First-principles data

1. ZnSiSe in P3m1: OFR2 formation energy 0.1 eV/atom
2. FeSn (iron monostannide) in C2/m, spin-paired calculation: BEEF-vdW (remark: doubtful: it includes the strain energy of another functional's geometry) energy relative to the ferromagnetic start 314.1 meV per Fe atom
3. V₃Zn₂ in I4/mmm, [110] axis strained uniaxially by +0.5%: N12 density of states within about 0.2 eV of the Fermi level 0.842 states/eV per atom, energy relative to the unstrained cell -0.027 meV/atom, uniaxial stress, positive in tension -0.214 GPa
4. Pb2HgS2Cl2 in C2/m, +3% biaxial strain in the (001) plane: GGA-PBEsol (remark: doubtful: it relaxed to a cell whose proportions differ from the given one's by over 8%) hole mass (harmonic mean over directions) 1.512 m_e, energy relative to the unstrained cell 9.232 meV/atom, mean in-plane stress, positive in tension 1.745 GPa